Calculated properties

## TaWN₂ (P-6m2), O_N defect, 12.5% O
DFT (PBE) results
density of states N(E) averaged over approximately EF ± 0.4 eV: 0.425 states/eV per atom

## Al₄N₃F₃ (C2), (100) surface, 4.1 Å film
PET-MAD-S 1.6 (machine-learned potential) results
γ_surf: 2.06 J m⁻²

## ordered In₀.₇₅Al₀.₂₅Sb₀.₅P₀.₅ (Pmm2)
MACE-MPA-0 (machine-learned potential) results
volume: 29.3 A^3/atom

## ordered Hf₀.₅Zr₀.₅O₂ (I-4m2), (100) surface, 4.0 Å film
HSE06@PBE results
E_vac − E_CBM: 2.23 eV